Computed values

## bare monoclinic ZrO2(-111), O atom (bonded to C and Si, and to Zr of the surface) of intact adsorbed SiMe3(OMe), coverage 0.75 per nm²
PBEsol ΔSCF on r2SCAN+rVV10 geometries results
remark: not checked against measurements; at best metastable, as a reacted form is lower
core-level O 1s binding-energy shift (relative to O bonded to C and Si in gaseous SiMe3(OMe)): 0.47 eV

## amorphous Al₂O₃ sandwiched between TiN(001) electrodes, O atom (bonded to 3 Al at 1.77 to 1.88 Å; 2.4 Å from the defect's centre; 3.7 Å into the amorphous Al2O3 from the electrode's outer plane) at an O vacancy (2.2 Å into the amorphous Al2O3 from the electrode's outer plane) in a stack
LAK ΔSCF on r2SCAN geometries results
remark: atoms' shifts narrowly missed their lab check; one small model of the interface; the stack has a lower, rebuilt form
O 1s binding energy shift with respect to the same atom without the defect: -0.13 eV

## low quartz (O₂Si), nearest-neighbor Hf_{Si}–Liᵢ pair, charge +1, atom: O with 1 Si at 1.63 Å, 1 Hf at 1.97 Å and 1 Li at 1.98 Å, 2.0 Å from the defect
PBEsol ΔSCF on r2SCAN geometries results
remark: such values missed their lab check
O 1s core-electron binding energy shift (ΔCEBE) relative to the pristine lattice: 0.59 eV

## amorphous In-Ga-Zn oxide (In:Ga:Zn = 3:1:1), O atom (neighbours In at 2.12 Å (which has 5 O), In at 2.16 Å (5 O), In at 2.20 Å (6 O), In at 2.24 Å (5 O); 2.73 Å from the defect) at an O vacancy holding one H (charge -1; as H on metal; the missing O was bonded to 4 In; nearest metals In at 2.1 Å, In at 2.1 Å, In at 2.5 Å, In at 2.6 Å and In at 2.8 Å)
LAK ΔSCF on r2SCAN geometries results
remark: not checked against measurements; a learned potential made the glass; it may ionize in a larger cell; metals trap two of the electrons, and in HSE06 such forms are almost never as stable as charge +1; without the cell's charged background, about 0.2 eV higher per unit of positive charge
O 1s chemical shift in binding energy, referenced to the average of all O sites in the defect-free film: -0.61 eV

## HfSiO₄ film on the Si(001) substrate, O atom (bonded to 2 Si at 1.68 to 1.78 Å and 1 Hf at 2.50 Å; 1.8 Å from the defect's centre; 0.3 Å into the amorphous HfSiO4 from the interface) at a Si dangling bond (backed by two Si and one O) (charge -1; 0.3 Å into the Si from the interface) in a stack
r2SCAN ΔSCF on HSE06 geometries results
remark: atoms' shifts narrowly missed their lab check; one small model of the interface
O 1s binding energy shift with respect to the same atom without the defect: -0.60 eV

## orthorhombic Hf₀.₅Zr₀.₅O₂(100) slab supported on non-crystalline SiO₂, O atom (bonded to 1 Zr at 1.91 Å and 1 Hf at 1.95 Å with an angle of 154°; 2.2 Å from the defect's centre; 0.8 Å into the orthorhombic Hf0.5Zr0.5O2 from the interface) at an O vacancy (charge +2; 3.0 Å into the orthorhombic Hf0.5Zr0.5O2 from the interface) in a stack
HSE06 ΔSCF results
remark: atoms' shifts narrowly missed their lab check; one small model of the interface; the alloy is an ordered stand-in
O 1s core-level shift from the average line within undefected orthorhombic-phase Hf₀.₅Zr₀.₅O₂: -0.18 eV

## clean anatase TiO₂(101) surface, O atom (bonded to C, and to Ti of the surface) of intact adsorbed CF3COOH, adsorbate coverage of 0.86 per nm²
r2SCAN ΔSCF on r2SCAN+rVV10 geometries results
remark: not checked against measurements
ΔBE(O 1s) vs. O bonded to C in CF₃COOH(g): -1.21 eV
initial-state term of ΔE_B(O 1s) relative to O attached to C in CF₃COOH gas: 0.57 eV
final-state contribution to the O 1s core-level shift relative to O bonded to C in gas-phase CF₃COOH: -1.78 eV

## amorphous indium gallium zinc oxide with an atomic ratio of In:Ga:Zn = 1:4:1, O atom (neighbours Ga at 1.84 Å (which has 4 O), Ga at 1.87 Å (4 O), Ga at 2.04 Å (6 O)), defect-free, melt-quenched sample 3
r2SCAN ΔSCF results
remark: not checked against measurements; a learned potential made the glass
O 1s chemical shift in binding energy, referenced to the average of all O sites in the defect-free film: -0.02 eV

## a-SiO₂/ML-MoS₂, O atom (bonded to 2 Si at 1.61 Å with an angle of 137°; 5.3 Å from the defect's centre; 6.5 Å into the amorphous SiO2 from the interface) at an O vacancy (charge 0; 1.8 Å into the amorphous SiO2 from the interface) in a stack
r2SCAN ΔSCF on HSE06+D3(BJ) geometries results
remark: atoms' shifts narrowly missed their lab check; one small model of the interface
oxygen 1s binding energy minus its average over the interior of the amorphous SiO₂ lacking the defect: 0.06 eV

## tetragonal SrTiO3 (I4/mcm), Mg on Ti's site next to Nb on Ti's site, charge -1, atom: O with 1 Nb at 1.90 Å, 1 Mg at 2.01 Å and 4 Sr at 2.64 to 2.94 Å, 1.9 Å from the defect
PBEsol ΔSCF on r2SCAN geometries results
remark: such values missed their lab check
oxygen 1s core-electron binding energy minus its value at the same site in the defect-free lattice: 0.16 eV
ΔE_B(O 1s) relative to the perfect-crystal O site average: 0.15 eV

## Al₂O₃ on the cation-terminated (001) face of In₀.₅Ga₀.₅As, O atom (bonded to 1 Si at 1.70 Å, 1 Al at 1.88 Å and 1 In at 2.36 Å; bonded to the added Si; 0.4 Å into the amorphous Al2O3 from the interface) at a Ga dangling bond (backed by two As and one O) with Si in place of the Ga (charge 0; 0.2 Å into the In0.5Ga0.5As from the interface) in a stack
PBEsol ΔSCF on HSE06 geometries results
remark: atoms' shifts narrowly missed their lab check; one small model of the interface; the alloy is an ordered stand-in
oxygen 1s binding energy minus its average over the interior of the amorphous Al₂O₃ lacking the defect: -0.21 eV
initial-state part of ΔE_B(O 1s) w.r.t. the mean E_B of interior sites in amorphous Al₂O₃ with the defect absent: 1.22 eV
core-hole relaxation contribution to the O 1s chemical shift vs. the defect-free a-Al₂O₃ interior average: -1.43 eV

## baddeleyite-type HfO₂, nearest-neighbor Al_{Hf}–Ti_{Hf} pair, charge -1, atom: O with 1 Al at 1.85 Å, 1 Ti at 2.01 Å and 1 Hf at 2.04 Å, 1.8 Å from the defect
r2SCAN ΔSCF results
remark: such values missed their lab check
oxygen 1s core-electron binding energy minus its value at the same site in the defect-free lattice: -0.30 eV
ΔE_B(O 1s) relative to the perfect-crystal O site average: -0.54 eV
initial-state contribution to the O 1s core-level shift relative to the same site in the perfect crystal: -0.22 eV
ΔE_B(O 1s) due to final-state effects (vs. the same site in the pristine host): -0.08 eV

## a-HfO₂/ML-MoS₂, O atom (bonded to 1 H at 0.97 Å and 2 Hf at 2.10 to 2.19 Å; bonded to the added H; 1.0 Å into the amorphous HfO2 from the interface) at Cl on S's site with added H (charge +2; 0.6 Å into the monolayer MoS2 from the interface) in a stack
PBEsol ΔSCF on HSE06+D3(BJ) geometries results
remark: atoms' shifts narrowly missed their lab check; one small model of the interface
O 1s binding energy shift with respect to the same atom without the defect: 2.47 eV
initial-state term of ΔE_B(O 1s) relative to the same atom in the defect-free model: 1.73 eV
ΔE_B^final(O 1s), screening term only, vs. the same atom without the defect: 0.74 eV

## Al2O3 on In-terminated InP(001), O atom (bonded to 2 Al at 1.78 to 1.81 Å and 1 In at 2.15 Å; 4.8 Å from the defect's centre; 1.2 Å into the amorphous Al2O3 from the interface) at an In dangling bond (backed by two P and one O) (charge +1; 0.9 Å into the InP from the interface) in a stack
HSE06 ΔSCF results
remark: atoms' shifts narrowly missed their lab check; one small model of the interface; includes a wider rearrangement of the stack
oxygen 1s binding energy minus its average over the interior of the amorphous Al₂O₃ lacking the defect: 0.48 eV

## Si₃N₄ capped with SiO₂, O atom (bonded to 3 Si at 1.78 to 1.92 Å; 4.4 Å from the defect's centre; 1.7 Å into the amorphous SiO2 from the interface) at an O vacancy (charge +2; 5.2 Å into the amorphous SiO2 from the interface) in a stack
r2SCAN ΔSCF on HSE06 geometries results
remark: atoms' shifts narrowly missed their lab check; one small model of the interface; not converged with the cell's size
O 1s binding energy shift with respect to the same atom without the defect: 2.87 eV

## 4H-CSi, nearest-neighbor O_{C}–Hᵢ pair, 4H polytype, charge -1, on the C site with 4 Si at 1.89 Å, atom: O with 2 Si at 1.63 to 1.70 Å, part of the defect
HSE06 ΔSCF on r2SCAN geometries results
remark: such values missed their lab check
O 1s BE shift referenced to the oxygen-on-carbon defect with charge +2: -3.61 eV

## hydroxylated α-Al2O3(0001), with 15.3 bridging OH per nm², O atom (in C9H21O3Ti; bonded to C and Ti; accepting an H bond from O; one of 3 alike) of the adsorbed product of the step O-H* + Ti(OiPr)4 → O-Ti(OiPr)3* + iPrOH, coverage 0.73 per nm²
PBEsol ΔSCF on r2SCAN+rVV10 geometries results
remark: not checked against measurements; the product may have lower forms
O 1s XPS chemical shift vs. O bonded to C and Ti in gaseous Ti(O-i-Pr)4: -1.43 eV

## HfO₂/SiO₂ on Si₀.₇₅Ge₀.₂₅(001) pseudomorphically strained to Si, O atom (bonded to 2 Si at 1.68 Å with an angle of 158°; 1.2 Å from the defect's centre; 0.5 Å into the Si0.75Ge0.25 from the Si0.75Ge0.25/SiO2 interface at the channel's upper face) at a Si vacancy (charge 0; 1.7 Å into the Si0.75Ge0.25 from the Si0.75Ge0.25/SiO2 interface at the channel's upper face) in a stack
r2SCAN ΔSCF on HSE06 geometries results
remark: atoms' shifts narrowly missed their lab check; one small model of the interface; the alloy is an ordered stand-in; atoms move off their sites; a final state kept from drawing electrons into an empty level; includes this model's interface dipole
O 1s XPS peak shift on the binding-energy scale, measured from the mean position inside the defect-free amorphous SiO₂ covering the top of the channel: -1.00 eV

## amorphous Ga₂O₃, O atom (neighbours Ga at 1.83 Å (which has 4 O), Ga at 1.92 Å (4 O), Ga at 1.98 Å (5 O); 1.82 Å from the defect) at an O vacancy (charge +2; the missing O was bonded to 3 Ga; nearest metals Ga at 2.0 Å, Ga at 2.2 Å, Ga at 2.6 Å, Ga at 3.1 Å and Ga at 3.4 Å)
HSE06 ΔSCF on r2SCAN geometries results
remark: not checked against measurements; a learned potential made the glass; without the cell's charged background, about 0.2 eV higher per unit of positive charge
O 1s chemical shift in binding energy, referenced to the average of all O sites in the defect-free film: 0.67 eV

## ordered Hf₀.₅Zr₀.₅O₂ (Pc), Sr_{Hf} center, polar orthorhombic phase, Hf and Zr in alternate (001) planes, charge 0, atom: O with 1 O at 1.49 Å, 1 Hf at 2.13 Å, 1 Zr at 2.19 Å and 1 Sr at 2.61 Å, 2.6 Å from the defect
PBEsol ΔSCF on r2SCAN geometries results
remark: such values missed their lab check; less sure, as charge may have moved towards the hole
oxygen 1s core-electron binding energy minus its value at the same site in the defect-free lattice: 2.88 eV
ΔE_B(O 1s) relative to the perfect-crystal O site average: 2.65 eV

## non-crystalline Al₂O₃ on the (-201) plane of beta-phase Ga₂O₃, O atom (bonded to 1 H at 0.97 Å and 3 Ga at 2.04 to 2.17 Å; bonded to the added H; 0.7 Å into the β-Ga2O3 from the interface) at interstitial H (charge +1; 0.1 Å into the amorphous Al2O3 from the interface) in a stack
HSE06 ΔSCF results
remark: atoms' shifts narrowly missed their lab check; one small model of the interface; the glass has partly ordered
O 1s binding energy shift with respect to the same atom without the defect: 2.65 eV

## a-InGaO (In:Ga = 3:1), O atom (neighbours Ga at 1.86 Å (which has 3 O), In at 2.06 Å (5 O), In at 2.21 Å (5 O); 2.45 Å from the defect) at an O vacancy holding one H (charge -1; as H on metal; the missing O was bonded to 2 In and 2 Ga; nearest metals Ga at 1.8 Å, In at 2.3 Å, In at 2.6 Å, Ga at 3.4 Å and Ga at 3.5 Å)
HSE06 ΔSCF on r2SCAN geometries results
remark: not checked against measurements; a learned potential made the glass; the structure isn't a minimum in HSE06; it may ionize in a larger cell; metals trap two of the electrons, and in HSE06 such forms are almost never as stable as charge +1; includes a lasting rearrangement of the glass; without the cell's charged background, about 0.2 eV higher per unit of positive charge
O 1s chemical shift in binding energy, referenced to the average of all O sites in the defect-free film: -0.22 eV

## a-GaZnO (Ga:Zn = 1:1), O atom (of a hydroxyl; neighbours Ga at 2.02 Å (which has 6 O), Zn at 2.11 Å (3 O), Zn at 2.12 Å (4 O); H at 0.983 Å; 0.98 Å from the defect) at interstitial H (charge -1; as a hydroxyl; nearest metals Zn at 2.2 Å, Zn at 2.3 Å, Ga at 2.4 Å, Ga at 2.5 Å and Zn at 2.6 Å)
HSE06 ΔSCF on r2SCAN geometries results
remark: a learned potential made the glass; metals trap two of the electrons; includes a lasting rearrangement of the glass; without the cell's charged background, about 0.2 eV higher per unit of positive charge
O 1s chemical shift in binding energy, referenced to the average of all O sites in the defect-free film: 0.95 eV

## bare Cu(111) slab, O atom (bonded to C and Ge) of intact adsorbed Ge(OMe)4, adsorbate coverage of 1.14 per nm²
PBEsol ΔSCF on r2SCAN+rVV10 geometries results
remark: not checked against measurements; at best metastable, as a reacted form is lower; the hole is probably overscreened in this small cell
core-level O 1s binding-energy shift (relative to O bonded to C and Ge in gaseous Ge(OMe)4, after adding the adsorbate-free surface's work function): -1.86 eV